Computed values

Within r2SCAN with a full core hole, an O atom (neighbours Ga at 1.87 Å (which has 4 O), Ga at 1.94 Å (4 O), Zn at 2.02 Å (4 O), In at 2.28 Å (6 O)) in amorphous In-Ga-Zn oxide (In:Ga:Zn = 1:3:6) (defect-free, quenched sample 6, 1 eV broadening, energy scale calibrated to ZnO's measured peak) (remark: not checked against measurements; a learned potential made the glass) is found to have an O K-edge XAS peak cross-section (1st of 2 peaks) of 1.03 Mb and a maximum cross-section σ_max of O K-edge absorption peak 2 of 2 of 1.22 Mb. An O atom (neighbours Zn at 1.90 Å (which has 4 O), Ga at 1.96 Å (6 O), In at 2.09 Å (6 O)) in low-density amorphous structure of InGaZnO4 at 5.53 grams per cubic centimetre (defect-free, quenched sample 7, 1 eV broadening, energy scale calibrated to ZnO's measured peak) was studied in LAK with a full core hole on r2SCAN geometries (remark: not checked against measurements; a learned potential made the glass), where its O K-edge XAS peak cross-section (1st of 5 peaks) equals 1.02 Mb, its maximum cross-section σ_max of O K-edge absorption peak 2 of 5 equals 0.59 Mb, its peak absorption cross section σ_peak at the oxygen K edge (3rd peak out of 5) equals 0.62 Mb, its oxygen K-edge X-ray absorption cross section at peak 4 of 5 equals 0.67 Mb and its oxygen K-edge X-ray absorption cross section at peak 5 of 5 equals 0.41 Mb.